| Crystal | Symmetry | Method | Result |
|---|---|---|---|
| Sc6CrGa2 | P-62m | r2SCAN meta-GGA | product of resistivity and electron mean free path along the least favourable axis 65.3 ×10⁻¹⁶ Ω m²; degree of transport spin polarisation -3 % |
| BaCaSn2 | Cmcm | r2SCAN meta-GGA | product of resistivity and electron mean free path along the least favourable axis 71.3 ×10⁻¹⁶ Ω m² |
| Sr2InGa | P4/mmm | r2SCAN meta-GGA | product of resistivity and electron mean free path along the least favourable axis 93.2 ×10⁻¹⁶ Ω m² |
| Hf3NiRhAuAl3 | P-6 | r2SCAN meta-GGA | product of resistivity and electron mean free path along the least favourable axis 391 ×10⁻¹⁶ Ω m² |
| Hf3Te4 | C2/m | r²SCAN+rVV10 | product of resistivity and electron mean free path along the least favourable axis 71.4 ×10⁻¹⁶ Ω m² |
| Ag4ZnAl3 | I4/mmm | r2SCAN meta-GGA | product of resistivity and electron mean free path along the least favourable axis 10.7 ×10⁻¹⁶ Ω m² |
| Y2Ir4AlSi3 | P-4m2 | r2SCAN meta-GGA | product of resistivity and electron mean free path along the least favourable axis 21.1 ×10⁻¹⁶ Ω m² |
| Ta2V4Si3C3 | C2/c | r2SCAN meta-GGA | product of resistivity and electron mean free path along the least favourable axis 23.8 ×10⁻¹⁶ Ω m² |
| CaLa5Mg4 | P4/mmm | r2SCAN meta-GGA | product of resistivity and electron mean free path along the least favourable axis 248 ×10⁻¹⁶ Ω m² |
| Y2Au4Zn5 | Fmmm | r2SCAN meta-GGA | product of resistivity and electron mean free path along the least favourable axis 47.0 ×10⁻¹⁶ Ω m² |
| TiMoIr6 | P4/mmm | r2SCAN meta-GGA | product of resistivity and electron mean free path along the least favourable axis 13.3 ×10⁻¹⁶ Ω m² |
| Rh5AuGa4 | P4/mmm | r2SCAN meta-GGA | product of resistivity and electron mean free path along the least favourable axis 28.8 ×10⁻¹⁶ Ω m² |
| ScZrSnC | P-3m1 | r2SCAN meta-GGA | product of resistivity and electron mean free path along the least favourable axis 58.3 ×10⁻¹⁶ Ω m² |
| ZnIn5 | P-6m2 | r2SCAN meta-GGA | product of resistivity and electron mean free path along the least favourable axis 9.25 ×10⁻¹⁶ Ω m² |
| YNi2In3 | P6/mmm | r2SCAN meta-GGA | product of resistivity and electron mean free path along the least favourable axis 12.9 ×10⁻¹⁶ Ω m² |
| Sc6CS5 | C2/m | r2SCAN meta-GGA | product of resistivity and electron mean free path along the least favourable axis 17.9 ×10⁻¹⁶ Ω m² |
| Au6InSb | P4/mmm | r2SCAN meta-GGA | product of resistivity and electron mean free path along the least favourable axis 16.1 ×10⁻¹⁶ Ω m² |
| VWRh2 | P4/mmm | r2SCAN meta-GGA | product of resistivity and electron mean free path along the least favourable axis 6.58 ×10⁻¹⁶ Ω m² |
| MnNi9Zn2 | P4/mmm | r2SCAN meta-GGA | product of resistivity and electron mean free path along the least favourable axis 10.6 ×10⁻¹⁶ Ω m²; degree of transport spin polarisation 39 % |
| Mg4AgIn7 | C2/m | r2SCAN meta-GGA | product of resistivity and electron mean free path along the least favourable axis 13.2 ×10⁻¹⁶ Ω m² |
| LaPt4B | P6/mmm | r2SCAN meta-GGA | product of resistivity and electron mean free path along the least favourable axis 42.3 ×10⁻¹⁶ Ω m² |
| ZrMnPt6 | P4/mmm | r2SCAN meta-GGA | product of resistivity and electron mean free path along the least favourable axis 14.7 ×10⁻¹⁶ Ω m²; degree of transport spin polarisation 5 % |
| Tl2GaCrO6 | C2/m | r2SCAN meta-GGA | product of resistivity and electron mean free path along the least favourable axis 851 ×10⁻¹⁶ Ω m² |
| Sc5Mg3 | Cmmm | r2SCAN meta-GGA | product of resistivity and electron mean free path along the least favourable axis 23.8 ×10⁻¹⁶ Ω m² |